{"formula": "BiO7Sm3", "sg": "Cmcm, orthorhombic", "xc": "r2SCAN shifted to the HSE06 gap", "index of refraction along a at a wavelength of 589 nm": 2.17, "real part of the refractive index for E ∥ b at 589 nm": 2.15, "RI at 589 nm (along c)": 2.12}
{"formula": "CaGa7Pd5", "sg": "Imm2, orthorhombic", "xc": "DFT (r2SCAN)", "interband contribution to ε2 at 0.5 eV": 89, "interband contribution to ε2 at 0.75 eV": 72, "interband contribution to ε2 at 1 eV": 56, "interband contribution to ε2 at 1.25 eV": 38, "interband contribution to ε2 at 1.5 eV": 25, "interband contribution to ε2 at 2 eV": 17}
{"formula": "CaY2Zn9", "sg": "R-3m, rhombohedral", "xc": "DFT (r2SCAN)", "width of the energy range where the principal components of Re ε differ in sign [eV]": 0.00, "mean interband ε″ (800–2500 nm)": 41}
{"formula": "Rb2NpSnSe4", "sg": "P2/m", "xc": "r2SCAN+rVV10", "zz component of the Sn electric-field-gradient tensor in its principal axis system [×10²¹ V/m²]": 1.98, "EFG asymmetry (Sn)": 0.02}
{"formula": "MgYZn4", "sg": "F-43m, cubic", "xc": "DFT (r2SCAN)", "plasma frequency [eV]": 5.10, "square root of the mean-square Fermi velocity [×10⁵ m/s]": 7.36, "product of electrical resistivity ρ and carrier mean free path λ [×10⁻¹⁶ Ω m²]": 14.5}
{"formula": "CrP2W", "sg": "Pmc21, orthorhombic", "xc": "DFT (r2SCAN)", "average net Bader charge per W atom [e]": 0.90, "average net Bader charge per Cr atom [e]": 0.93, "average net Bader charge per P atom [e]": -0.92}
{"formula": "Ga7Rb", "sg": "R-3m, rhombohedral", "xc": "DFT (r2SCAN)", "product of resistivity and electron mean free path along the least favourable axis [×10⁻¹⁶ Ω m²]": 248}
{"formula": "K2NpW3O12", "sg": "R-3m", "xc": "DFT (r2SCAN)", "magnitude of ms(Np) with SOC [μB]": 2.36}
{"formula": "Ca8RuAg2", "sg": "Cm", "xc": "DFT (r2SCAN)", "zz component of the Ru electric-field-gradient tensor in its principal axis system [×10²¹ V/m²]": -2.54, "EFG asymmetry (Ru)": 0.36, "Ru quadrupolar coupling constant CQ (absolute value) [MHz]": 28.2, "frequency of the uppermost Ru NQR line [MHz]": 8.26, "zz component of the Ag electric-field-gradient tensor in its principal axis system [×10²¹ V/m²]": -5.68, "EFG asymmetry (Ag)": 0.91}
{"formula": "Co3Fe2Mn", "sg": "P4/mmm, tetragonal", "xc": "DFT (r2SCAN)", "shortest Fe–Co distance [angstrom]": 2.42, "shortest Mn–Co distance [angstrom]": 2.51}
{"formula": "CoF9Ni2Tl3", "sg": "P-3m1, trigonal", "xc": "r2SCAN+U shifted to the HSE06 gap", "n(0)": 1.83, "ε∞": 3.37, "589 nm refractive index": 1.87, "optical birefringence (λ → ∞)": 0.000, "optical birefringence at 589 nm": 0.001, "Abbe number Vd": 34}
{"formula": "GaMnRhZn", "sg": "F-43m, cubic", "xc": "DFT (r2SCAN)", "interband contribution to ε2 at 0.5 eV": 35, "interband contribution to ε2 at 0.75 eV": 9.5, "interband contribution to ε2 at 1 eV": 8.8, "interband contribution to ε2 at 1.25 eV": 10, "interband contribution to ε2 at 1.5 eV": 10, "interband contribution to ε2 at 2 eV": 11}
{"formula": "HoPaSe4", "sg": "C2/m", "xc": "r2SCAN+rVV10 shifted to the HSE06 gap", "refractive index (589 nm, nearly ⊥ bc plane)": 2.54, "real part of the refractive index for E ∥ b at 589 nm": 3.06, "refractive index at 6° from [001] at a wavelength of 589 nm": 3.09}
{"formula": "K2PuScTe4", "sg": "P2/m, monoclinic", "xc": "r2SCAN+rVV10", "conduction-band density-of-states effective mass [m_0]": 8.6, "300 K effective density of conduction-band states NC [per cm³]": 6.3e+20, "ΔE to next CB (same spin) [eV]": 0.00, "hole eff. mass [m_0]": 0.78, "m*_DOS,h [m_0]": 0.96, "VB effective density of states at 300 K [per cm³]": 2.4e+19}
{"formula": "Ni7Ir3Si4", "sg": "C2/m", "xc": "DFT (r2SCAN)", "number of 3d electrons per nickel atom in filled states": 8.9, "occupied Ni 3d band centre relative to EF [eV]": -2.27, "number of 5d electrons per iridium atom in filled states": 8.1, "occupied Ir 5d band centre relative to EF [eV]": -3.51, "number of 3p electrons per silicon atom in filled states": 3.0, "occupied Si 3p band centre relative to EF [eV]": -5.21}
{"formula": "Al4In2La3", "sg": "C2/m, monoclinic", "xc": "DFT (r2SCAN)", "interband contribution to ε2 at 3 eV": 13, "interband contribution to ε2 at 5 eV": 9.7}
{"formula": "AmNi4O8", "sg": "C2/m, monoclinic", "xc": "r2SCAN+U", "magnitude of ms(Am) with SOC [μB]": 4.63, "total spin moment (SOC included) [μB per formula unit]": 8.86}
{"formula": "PdIn4", "sg": "P4/mmm", "xc": "DFT (r2SCAN)", "width of the energy range where the principal components of Re ε differ in sign [eV]": 0.00, "mean interband ε″ (800–2500 nm)": 39}
{"formula": "As3PSe3Y8", "sg": "R-3m, rhombohedral", "xc": "r2SCAN+rVV10", "R at λ = 450 nm [%]": 27, "R at λ = 550 nm [%]": 19, "R at λ = 633 nm [%]": 20, "R at λ = 650 nm [%]": 24}
{"formula": "AlF6NaTl2", "sg": "R-3m, rhombohedral", "xc": "r2SCAN shifted to the HSE06 gap", "optical absorption edge at 1 μm⁻¹ (direct transitions only) [eV]": 6.02, "calculated absorption onset relative to the band gap [eV]": 0.06, "optical absorption edge at 10 μm⁻¹ (direct transitions only) [eV]": 6.05, "coefficient of direct absorption for 589 nm light [per μm]": 0.00, "maximum theoretical PV efficiency for a 0.5-micrometer-thick absorber (direct absorption only) [%]": 0.0}
{"formula": "Ag2BiNa4P", "sg": "Amm2, orthorhombic", "xc": "hybrid DFT (HSE06)", "calculated direct gap Eg^dir [eV]": 1.12, "calculated band-gap energy (incl. SOC) [eV]": 0.88, "calculated smallest direct gap including spin–orbit coupling (SOC) [eV]": 0.93}
{"formula": "InIrRhSc", "sg": "F-43m, cubic", "xc": "DFT (r2SCAN)", "interband contribution to ε2 at 3 eV": 13, "interband contribution to ε2 at 5 eV": 14}
{"formula": "CeRb2S6Y2", "sg": "C2/m, monoclinic", "xc": "r2SCAN+rVV10", "zz component of the Y electric-field-gradient tensor in its principal axis system [×10²¹ V/m²]": 2.55, "EFG asymmetry (Y)": 0.11}
{"formula": "IrSb2Ti4", "sg": "I4/mcm, tetragonal", "xc": "DFT (r2SCAN)", "DOS at EF [per eV per atom]": 0.47}